First-principles data

monoclinic Y5Re2O12 (C2/m), (11-2) face | r2SCAN meta-GGA | γ_surf: 1.00 J m⁻²
orthorhombic KBi2CuS4 (Cmc21), (110) face | r2SCAN meta-GGA | γ_surf: 0.34 J m⁻²